First-principles data

amorphous InGaZnO4, O atom (bonded to 2 In and 2 Zn; 2.93 Å from the defect) at interstitial H (charge -1; as a hydroxyl; nearest metals Zn at 2.4 Å, Zn at 2.4 Å, Zn at 2.4 Å, Zn at 2.9 Å and Zn at 3.0 Å)
functional: HSE06 on r2SCAN geometries
remark: such values missed their lab check; a learned potential made the glass; metals trap two of the electrons, and in HSE06 such forms are almost never as stable as charge +1; includes a lasting rearrangement of the glass; the sign means little, as η is near 1
NQCC C_Q for ¹⁷O: -4.02 MHz

non-crystalline Ga-Zn oxide of metal composition Ga:Zn = 5:1, O atom (bonded to 3 Ga at 1.86 to 1.97 Å), non-defective cell, melt-quench realization 1
functional: r²SCAN
remark: such values missed their lab check; a learned potential made the glass
NQCC C_Q for ¹⁷O: 5.62 MHz
asymmetry parameter η of the electric field gradient tensor: 0.46

non-crystalline In-Zn oxide of metal composition In:Zn = 1:3, O atom (bonded to 2 In and 2 Zn; 2.80 Å from the defect) at an O vacancy holding one H (charge -1; as H on metal; the missing O was bonded to 1 In and 3 Zn; nearest metals Zn at 1.5 Å, Zn at 2.0 Å, Zn at 2.1 Å, In at 2.1 Å and In at 3.5 Å)
functional: LAK on r2SCAN geometries
remark: such values missed their lab check; a learned potential made the glass; it may ionize in a larger cell; metals trap two of the electrons, and in HSE06 such forms are almost never as stable as charge +1
NQCC C_Q for ¹⁷O: 3.79 MHz

amorphous Ga2O3, O atom (bonded to 3 Ga at 1.85 to 2.16 Å), defect-free, quenched sample 1
functional: LAK on r2SCAN geometries
remark: such values missed their lab check; a learned potential made the glass
NQCC C_Q for ¹⁷O: -4.53 MHz

amorphous 4:1:1 indium-gallium-zinc oxide, O atom (bonded to 4 In at 2.10 to 2.29 Å), non-defective cell, melt-quench realization 4
functional: LAK on r2SCAN geometries
remark: such values missed their lab check; a learned potential made the glass; the sign means little, as η is near 1
NQCC C_Q for ¹⁷O: -1.91 MHz

non-crystalline Ga-Zn oxide of metal composition Ga:Zn = 1:5, O atom (bonded to 2 Ga and 1 Zn; 2.76 Å from the defect) at an O vacancy (charge 0; the missing O was bonded to 2 Ga and 1 Zn; nearest metals Ga at 1.4 Å, Ga at 1.6 Å, Zn at 1.7 Å, Zn at 3.3 Å and Zn at 3.4 Å)
functional: r²SCAN
remark: such values missed their lab check; a learned potential made the glass
NQCC C_Q for ¹⁷O: 5.14 MHz
asymmetry parameter η of the electric field gradient tensor: 0.48

amorphous 1:1:4 indium-gallium-zinc oxide, O atom (bonded to 1 In and 3 Zn; 3.59 Å from the defect) at an O vacancy (charge +2; the missing O was bonded to 1 In and 3 Zn; nearest metals Zn at 2.4 Å, Zn at 2.4 Å, Zn at 2.4 Å, In at 2.6 Å and Zn at 3.1 Å)
functional: r²SCAN
remark: such values missed their lab check; a learned potential made the glass; includes a lasting rearrangement of the glass
NQCC C_Q for ¹⁷O: -2.82 MHz
asymmetry parameter η of the electric field gradient tensor: 0.30

amorphous 2:1:1 indium-gallium-zinc oxide, O atom (bonded to 2 In and 1 Zn at 1.98 to 2.09 Å), non-defective cell, melt-quench realization 2
functional: HSE06 on r2SCAN geometries
remark: such values missed their lab check; a learned potential made the glass
NQCC C_Q for ¹⁷O: 3.99 MHz

amorphous In-Ga-Zn oxide (In:Ga:Zn = 5:1:3), O atom (bonded to 1 In and 3 Zn; 3.77 Å from the defect) at an O vacancy holding one H (charge +1; as H on metal; the missing O was bonded to 2 In, 1 Ga and 1 Zn; nearest metals Ga at 2.0 Å, In at 2.3 Å, In at 2.5 Å, Zn at 2.5 Å and In at 3.4 Å)
functional: HSE06 on r2SCAN geometries
remark: such values missed their lab check; a learned potential made the glass
NQCC C_Q for ¹⁷O: 3.55 MHz

non-crystalline In-Zn oxide of metal composition In:Zn = 2:1, O atom (bonded to 3 In and 2 Zn; 3.05 Å from the defect) at an O vacancy (charge 0; the missing O was bonded to 3 In; nearest metals In at 1.6 Å, In at 2.0 Å, In at 2.3 Å, In at 3.6 Å and In at 3.6 Å)
functional: HSE06 on r2SCAN geometries
remark: such values missed their lab check; a learned potential made the glass; it may ionize in a larger cell
NQCC C_Q for ¹⁷O: -3.24 MHz

amorphous 1:2:1 indium-gallium-zinc oxide, O atom (bonded to 2 Ga and 1 Zn; 3.83 Å from the defect) at interstitial H (charge +1; as a hydroxyl; nearest metals Ga at 2.3 Å, Zn at 2.4 Å, Ga at 2.5 Å, Zn at 2.7 Å and Ga at 2.9 Å)
functional: r²SCAN
remark: such values missed their lab check; a learned potential made the glass; the sign means little, as η is near 1
NQCC C_Q for ¹⁷O: 2.46 MHz
asymmetry parameter η of the electric field gradient tensor: 0.91

non-crystalline In-Zn oxide of metal composition In:Zn = 1:1, O atom (bonded to 1 In and 3 Zn; 2.89 Å from the defect) at interstitial H (charge -1; as H on metal; nearest metals Zn at 1.7 Å, In at 1.8 Å, In at 3.1 Å, Zn at 3.1 Å and In at 3.3 Å)
functional: LAK on r2SCAN geometries
remark: such values missed their lab check; a learned potential made the glass; usually not the lowest form at this charge; includes a lasting rearrangement of the glass
NQCC C_Q for ¹⁷O: 2.67 MHz

amorphous In-Ga-Zn oxide (In:Ga:Zn = 1:3:6), O atom (bonded to 1 Ga and 3 Zn at 1.90 to 2.21 Å), defect-free, quenched sample 3
functional: LAK on r2SCAN geometries
remark: such values missed their lab check; a learned potential made the glass
NQCC C_Q for ¹⁷O: 4.44 MHz

non-crystalline In-Zn oxide of metal composition In:Zn = 1:2, O atom (bonded to 1 In and 3 Zn; 2.73 Å from the defect) at interstitial H (charge -1; as H on metal; nearest metals Zn at 1.6 Å, In at 2.3 Å, In at 2.5 Å, Zn at 2.8 Å and In at 3.1 Å)
functional: HSE06 on r2SCAN geometries
remark: such values missed their lab check; a learned potential made the glass; the structure isn't a minimum in HSE06; usually not the lowest form at this charge; includes a lasting rearrangement of the glass; the sign means little, as η is near 1
NQCC C_Q for ¹⁷O: 2.07 MHz

non-crystalline In-Ga oxide of metal composition In:Ga = 3:1, O atom (bonded to 3 In and 1 Ga at 1.87 to 2.51 Å), non-defective cell, melt-quench realization 1
functional: r²SCAN
remark: such values missed their lab check; a learned potential made the glass
NQCC C_Q for ¹⁷O: -3.27 MHz
asymmetry parameter η of the electric field gradient tensor: 0.45

amorphous In-Ga-Zn oxide (In:Ga:Zn = 1:1:2), O atom (bonded to 1 Ga and 2 Zn; 2.76 Å from the defect) at interstitial H (charge -1; as H on metal; nearest metals Ga at 1.6 Å, Zn at 2.1 Å, Ga at 2.6 Å, Zn at 2.7 Å and Ga at 3.1 Å)
functional: HSE06 on r2SCAN geometries
remark: such values missed their lab check; a learned potential made the glass; usually not the lowest form at this charge
NQCC C_Q for ¹⁷O: 4.65 MHz

amorphous 3:1:1 indium-gallium-zinc oxide, O atom (bonded to 3 In and 1 Ga; 2.86 Å from the defect) at an O vacancy holding one H (charge +1; as H on metal; the missing O was bonded to 3 In; nearest metals In at 2.1 Å, In at 2.1 Å, In at 2.1 Å, Ga at 3.5 Å and In at 3.8 Å)
functional: HSE06 on r2SCAN geometries
remark: such values missed their lab check; a learned potential made the glass
NQCC C_Q for ¹⁷O: -3.07 MHz

amorphous 2:2:1 indium-gallium-zinc oxide, O atom (bonded to 2 In, 1 Ga and 1 Zn; 3.46 Å from the defect) at interstitial H (charge -1; as a hydroxyl; nearest metals Zn at 2.3 Å, Ga at 2.4 Å, Ga at 2.4 Å, In at 2.8 Å and In at 2.9 Å)
functional: LAK on r2SCAN geometries
remark: such values missed their lab check; a learned potential made the glass; it may ionize in a larger cell; metals trap two of the electrons, and in HSE06 such forms are almost never as stable as charge +1
NQCC C_Q for ¹⁷O: -2.70 MHz

non-crystalline In-Zn oxide of metal composition In:Zn = 1:5, O atom (bonded to 3 Zn; to 4 Zn without the defect; 2.82 Å from the defect) at an O vacancy holding one H (charge +1; as H on metal; the missing O was bonded to 4 Zn; nearest metals Zn at 1.8 Å, Zn at 1.8 Å, Zn at 2.4 Å, Zn at 2.9 Å and Zn at 3.1 Å)
functional: HSE06 on r2SCAN geometries
remark: such values missed their lab check; a learned potential made the glass
NQCC C_Q for ¹⁷O: -2.61 MHz

amorphous In-Ga oxide (In:Ga = 1:1), O atom (bonded to 2 In and 1 Ga; 3.46 Å from the defect) at an O vacancy holding one H (charge -1; as H on metal; the missing O was bonded to 3 In and 1 Ga; nearest metals Ga at 1.7 Å, In at 1.8 Å, In at 2.5 Å, Ga at 3.6 Å and Ga at 3.7 Å)
functional: r²SCAN
remark: such values missed their lab check; a learned potential made the glass; metals trap two of the electrons, and in HSE06 such forms are almost never as stable as charge +1
NQCC C_Q for ¹⁷O: 5.35 MHz
asymmetry parameter η of the electric field gradient tensor: 0.43

amorphous 1:3:2 indium-gallium-zinc oxide, O atom (bonded to 2 Ga and 1 Zn at 1.83 to 1.95 Å), non-defective cell, melt-quench realization 3
functional: HSE06 on r2SCAN geometries
remark: such values missed their lab check; a learned potential made the glass
NQCC C_Q for ¹⁷O: 5.36 MHz

amorphous 2:1:3 indium-gallium-zinc oxide, O atom (bonded to 1 In and 2 Zn at 1.85 to 2.15 Å), non-defective cell, melt-quench realization 1
functional: HSE06 on r2SCAN geometries
remark: such values missed their lab check; a learned potential made the glass
NQCC C_Q for ¹⁷O: -3.20 MHz

non-crystalline In-Zn oxide of metal composition In:Zn = 5:1, O atom (bonded to 3 In and 1 Zn; to 3 In without the defect; 2.71 Å from the defect) at interstitial H (charge -1; as H on metal; nearest metals In at 1.9 Å, In at 2.0 Å, In at 2.7 Å, In at 2.9 Å and In at 3.4 Å)
functional: r²SCAN
remark: such values missed their lab check; a learned potential made the glass; usually not the lowest form at this charge; includes a lasting rearrangement of the glass
NQCC C_Q for ¹⁷O: 3.38 MHz
asymmetry parameter η of the electric field gradient tensor: 0.89

non-crystalline In-Ga oxide of metal composition In:Ga = 2:1, O atom (bonded to 3 Ga; 3.21 Å from the defect) at interstitial H (charge -1; as a hydroxyl; nearest metals Ga at 2.4 Å, In at 2.6 Å, In at 2.6 Å, Ga at 2.8 Å and In at 2.9 Å)
functional: LAK on r2SCAN geometries
remark: such values missed their lab check; a learned potential made the glass; metals trap two of the electrons, and in HSE06 such forms are almost never as stable as charge +1
NQCC C_Q for ¹⁷O: 5.85 MHz

amorphous 3:1:2 indium-gallium-zinc oxide, O atom (bonded to 2 In, 1 Ga and 1 Zn; 2.27 Å from the defect) at interstitial H (charge +1; as a hydroxyl; nearest metals Zn at 2.5 Å, Ga at 2.5 Å, In at 2.6 Å, In at 2.8 Å and In at 2.9 Å)
functional: r²SCAN
remark: such values missed their lab check; a learned potential made the glass
NQCC C_Q for ¹⁷O: 4.22 MHz
asymmetry parameter η of the electric field gradient tensor: 0.53

amorphous 3:2:1 indium-gallium-zinc oxide, O atom (bonded to 3 In and 1 Ga; 3.01 Å from the defect) at an O vacancy holding one H (charge +1; as H on metal; the missing O was bonded to 2 In and 2 Ga; nearest metals In at 2.0 Å, Ga at 2.3 Å, In at 2.3 Å, Ga at 2.4 Å and In at 2.9 Å)
functional: HSE06 on r2SCAN geometries
remark: such values missed their lab check; a learned potential made the glass
NQCC C_Q for ¹⁷O: 1.98 MHz